Calculated properties

## cubic double perovskite OsCdBa2O6
r2SCAN meta-GGA results
mean atomic volume: 14.6 A^3/atom